formula	system	method	remark	result
clean TiN(100) surface	inhibitor layer of pinacolborane (bound by HBpin → HBpin*), slab cell with a surface area of 1.78 nm²	optB88-vdW//r2SCAN+rVV10	r2SCAN+rVV10 missed its lab check on layers' densities and losses; its electronic state is in doubt	differential reaction energy per molecule between coverages of 0 and 0.6 nm⁻² -1.54 eV
clean (0001) facet of Ru	inhibitor layer of benzenethiol (bound by PhSH → C6H5S* + ½ H2), slab cell with a surface area of 1.57 nm²	r2SCAN+rVV10	this method missed its lab check on layers' densities and losses	differential reaction energy per molecule between coverages of 0 and 0.6 nm⁻² -4.57 eV
bare TaN(100), cubic phase, distorted	inhibitor layer of butylphosphonic acid (bound by BuPO3H2 → PC4H10O3* + ½ H2), slab cell with a surface area of 1.54 nm²	rev-vdW-DF2//r2SCAN+rVV10	r2SCAN+rVV10 missed its lab check on layers' densities and losses; its electronic state is in doubt; r2SCAN+rVV10's magnetism here may be an artefact	differential reaction energy per molecule between coverages of 0 and 0.6 nm⁻² -3.64 eV
OH-terminated amorphous HfO$_{2}$ (6.7 OH nm⁻²)	inhibitor layer of dichlorodimethylsilane (bound by SiMe2Cl2 + H* → SiC2H6Cl* + HCl), slab cell with a surface area of 1.19 nm²	r2SCAN+rVV10	this method missed its lab check on layers' densities and losses; one patch of a glass that a learned potential made	differential reaction energy per molecule between coverages of 0 and 0.8 nm⁻² -0.65 eV
(2×1) oxygen-covered W(110) surface (½ ML in threefold sites)	inhibitor layer of butanethiol (bound by BuSH → C4H9S* + ½ H2), slab cell with a surface area of 1.70 nm²	r2SCAN+rVV10	this method missed its lab check on layers' densities and losses	differential reaction energy per molecule between coverages of 0 and 0.6 nm⁻² -2.25 eV
Si0.5Ge0.5(100), with OH on each dimer's Si and H on its Ge, on alternate sides of the row	inhibitor layer of (dimethylamino)trimethylsilane (bound by SiMe3(NMe2) + H* → SiC3H9* + C2H7N), 1.22 nm² cell	optB88-vdW//r2SCAN+rVV10	r2SCAN+rVV10 missed its lab check on layers' densities and losses	differential reaction energy per molecule between coverages of 0 and 0.8 nm⁻² -1.10 eV